When GeN4SnZn2 (space group Pmn2_1) (biaxially strained by +2.25% in the (010) plane, cell otherwise fixed) is calculated with DD-r²SCANH, the calculated minimum direct energy gap is 1.610 eV.
When BaO9Sr2Ti3 (space group P4/mmm) ((100) biaxial strain, ε = +1%) is calculated with HSE06, the calculated minimum direct energy gap is 3.507 eV.
We ran HSE06+D3 on C2MgN2Se2 (space group P2_1/c) (pressure: 4.5 GPa) and found that its calculated minimum direct energy gap is 3.673 eV.
When CoCs2FSSe (space group Cm) is calculated with SCAN0, the calculated minimum direct energy gap is 2.977 eV.
We ran HSEsol on YScAl4N6 (space group Pm) (-1.2% uniaxial strain along [001]) and found that its calculated minimum direct energy gap is 2.337 eV.
When Ag2CdGeSSe3 (space group Cm) is calculated with CAM-B3LYP, the calculated minimum direct energy gap is 3.495 eV.
When trirutile F6Li2Ti ((100) biaxial strain, ε = +1.6%) is calculated with HSE12, the calculated minimum direct energy gap is 7.343 eV.
When Li2Na2O2S2Ti (space group C2/m) is calculated with r2SCAN, the calculated minimum direct energy gap is 0.443 eV.
We ran HSE06 on Al2Ga2NP3 (space group P3m1) (ε_[0001] = -1.5%, uniaxial) and found that its calculated minimum direct energy gap is 1.007 eV, its strain-induced change in total energy is 2.974 meV/atom and its σ_uniaxial (tensile > 0) is -3.095 GPa.
We ran HSE06@PBE on ordered GaSe0.75S0.25 (space group Cm) (shear strain of +2.25% between the [010] and [100] directions) and found that its calculated minimum direct energy gap is 1.888 eV.
When C14H8N2Se3 (space group Pca21) (at 2 GPa) is calculated with LDA, the calculated minimum direct energy gap is 1.288 eV.
We ran OFR2 on C10H6S2 (space group P-1) and found that its calculated minimum direct energy gap is 2.589 eV.
We ran HSE06@PBE on wurtzite CGe (space group P6_3mc) ((0001) biaxial strain, ε = -0.75%) and found that its calculated minimum direct energy gap is 4.210 eV.
We ran HSE06+D3(BJ) on C12H10N2Te2 (space group P1) and found that its calculated minimum direct energy gap is 2.486 eV.
We ran r2SCAN on an atomically thin sheet of ordered W0.5Mo0.5S2 and found that its calculated minimum direct energy gap is 1.831 eV.
We ran HSE06 on Ge4Se3Te (space group Pm) (-0.8% uniaxial strain along [010]) and found that its calculated minimum direct energy gap is 1.304 eV.
We ran r2SCAN on MgO5PdSr2 (space group Immm) and found that its calculated minimum direct energy gap is 0.810 eV.
We ran r²SCAN+D3(BJ) on Br6C2CaO6S2 (space group R-3) and found that its calculated minimum direct energy gap is 3.539 eV.
We ran mBEEF on InK2Sb2Tl (space group Cm) (using the K2AlInSb2 cell parameters) and found that its calculated minimum direct energy gap is 0.557 eV.
We ran HSE06 on Sn3GeSi10 (space group R3m) and found that its calculated minimum direct energy gap is 0.738 eV.
When Mg2O4Sn (space group C2/m) is calculated with CAM-B3LYP, the calculated minimum direct energy gap is 7.702 eV and the median energy of optical transitions is 15.00 eV.
When Ga3AlPAs3 (space group P3m1) (+2% biaxial strain in the (10-10) plane, other dimensions held) is calculated with GW (G0W0 from PBEsol), the calculated minimum direct energy gap is 1.370 eV.
We ran evGW0@r²SCAN on AuCl3 (space group P2_1/c) (pressure: 1 GPa) and found that its calculated minimum direct energy gap is 3.449 eV.
We ran HSE06 on CaTiN2 (space group I-42d) and found that its calculated minimum direct energy gap is 3.850 eV and its harmonic average of the effective mass of holes over crystal directions is 1.075 m₀.
When BiCaO6P (space group P312) is calculated with PBEsol, the calculated minimum direct energy gap is 1.700 eV.
When ScIn2YN4 (space group Pmm2) (on the lattice of ScGa2YN4) is calculated with SOGGA, the calculated minimum direct energy gap is 1.964 eV.
When SnTe (space group Pnma) is calculated with HSE06, the calculated minimum direct energy gap is 1.021 eV and the median energy of optical transitions is 2.690 eV. When SnTe (Fm-3m) is measured, the band gap is 0.3 eV (0 K).
When CdMg4S2Se3 (space group I-4m2) is calculated with LDA+U, the calculated minimum direct energy gap is 1.851 eV.
When PbSrPBr (space group R3m) is calculated with MS0, the calculated minimum direct energy gap is 1.729 eV.
When HfO2 (space group P42/nmc) (+4.5% shear strain between [001] and [110]) is calculated with r²SCAN0, the calculated minimum direct energy gap is 7.629 eV. Experimentally, unstrained HfO2 (phase not stated) has a smallest direct gap of 5.9 eV.
When CH4N2O (space group P21/c) is calculated with HSE06+D3, the calculated minimum direct energy gap is 6.357 eV.
When Pb7Se8Sn (space group Fm-3m) ((001) biaxial strain, ε = -1%) is calculated with r2SCAN (remark: doubtful: the gap is so narrow that the bands may be crossed or inverted), the calculated minimum direct energy gap is 0.130 eV.